* ordered Mg$_{0.625}$Cd$_{0.125}$Zn$_{0.25}$O [P4/mmm], at a pressure of 2.5 GPa: MACE-MPA-0 (machine-learned potential) atomic volume 10.3 Å3/atom
* BaNiF6 [R-3m], +1% uniaxial strain along [1-100]: DFT (PBEsol) atomic volume 13.4 Å3/atom
* ordered CsK$_{0.5}$Rb$_{0.5}$PtC$_{2}$ [Cm]: DFT (r2SCAN) atomic volume 27.4 Å3/atom
* ordered CdGeP$_{0.5}$As$_{1.5}$ [C2]: DFT (r2SCAN) atomic volume 24.5 Å3/atom
* Ba$_{3}$La$_{4}$O$_{9}$ [R3]: BEEF-vdW atomic volume 20.3 Å3/atom
* Ba$_{2}$Al$_{3}$NiGe$_{4}$ [C222]: PET-OMat-S (machine-learned potential) atomic volume 22.7 Å3/atom
* Ti$_{2}$AlRh [P4/mmm]: DFT (PBEsol) atomic volume 14.8 Å3/atom
* SrPdAu$_{4}$ [P$\bar{6}$m2]: DFT (r2SCAN) atomic volume 20.7 Å3/atom
* In$_{4}$LaCd [P4/mmm]: PET-OMAD-S (machine-learned potential) atomic volume 25.7 Å3/atom
* RuRhAu2 [F222]: PET-OMat-S (machine-learned potential) atomic volume 15.8 Å3/atom
* TlCu$_{2}$InCl$_{6}$ [R$\bar{3}$], at a pressure of 1 GPa: DFT (r2SCAN) atomic volume 26.0 Å3/atom
* PbSi3CGe3 [Amm2]: hybrid DFT (HSE06) atomic volume 19.0 Å3/atom
* InGaPAs [Pmm2], -1.2% uniaxial strain along [001]: PET-OMat-S+D3(BJ) (machine-learned potential) atomic volume 24.1 Å3/atom
* Rb2CdBr4 [I4/mmm]: DFT (PBEsol) atomic volume 35.9 Å3/atom
* SrCoGa [P4/nmm]: DFT (PBEsol) atomic volume 22.0 Å3/atom
* Pd2In3 [P-3m1], -1.2% uniaxial strain along [0001]: MACE-MPA-0 (machine-learned potential) atomic volume 20.5 Å3/atom
* MgCuInS$_{3}$ [Cm]: HISS atomic volume 21.7 Å3/atom
* CuAgIn2Se2Te2 [P1]: PBEsol+D3 atomic volume 27.8 Å3/atom
* MgZn2CdTe4 [Pm]: PET-OMat-S (machine-learned potential) atomic volume 32.4 Å3/atom
* Na$_{5}$LiTePo$_{2}$ [Imm2]: DFT (PBEsol) atomic volume 31.8 Å3/atom
* In$_{6}$AlAs$_{6}$Sb [R3m], at a pressure of 1 GPa: HISS+SOC atomic volume 27.5 Å3/atom
* ordered In$_{0.5}$Ga$_{0.5}$BN$_{2}$ [I$\bar{4}$2m], +0.8% (110) biaxial strain: PET-OMat-S (machine-learned potential) atomic volume 9.5 Å3/atom
* HgGa2Se2 [C2/m]: DFT (LDA) atomic volume 25.3 Å3/atom
* Hf$_{2}$Sn$_{3}$S$_{4}$Se$_{6}$ [P3m1]: r2SCAN+rVV10 atomic volume 24.6 Å3/atom